At the DFT-PBEsol level, a single Ru atom adsorbed on the Au(111) surface at a biaxial tensile strain of 3% (remark: the same calculation in r2SCAN+rVV10 missed its lab check on metal adatoms; the adatom is metastable, as it's lower once it enters or rearranges the surface) shows an adatom binding energy relative to the free atom (negative = bound) of -3.934 eV.

According to r2SCAN+rVV10, a single Pd adatom on one layer of pseudomorphic Pd on Cu(100) (remark: this method missed its lab check on metal adatoms; the adatom is partly embedded, or the surface buckles under it; the added element's arrangement is assumed) has an adatom binding energy relative to the free atom (negative = bound) of -3.694 eV.

According to DFT-PBEsol, a single Pt adatom on Al(110) (remark: the same calculation in r2SCAN+rVV10 missed its lab check on metal adatoms; the adatom is metastable, as it's lower once it enters or rearranges the surface) has an adatom binding energy relative to the free atom (negative = bound) of -8.063 eV.

At the DFT-PBEsol level, a lone Co adatom on the Ir-alloyed Mo(110) surface, with Ir in 25% of top-layer sites (remark: the same calculation in r2SCAN+rVV10 missed its lab check on metal adatoms; the added element's arrangement is assumed) shows an adatom binding energy relative to the free atom (negative = bound) of -5.235 eV.

According to rev-vdW-DF2, a single Ti adatom on monolayer h-BN (remark: the same calculation in r2SCAN+rVV10 missed its lab check on metal adatoms) has an adatom binding energy relative to the free atom (negative = bound) of -0.927 eV.

According to r2SCAN+rVV10, P/Ru(10-10) (single adatom) (remark: not checked against measurements; the slab's magnetism may be an artefact) has an adatom binding energy relative to the free atom (negative = bound) of -6.221 eV.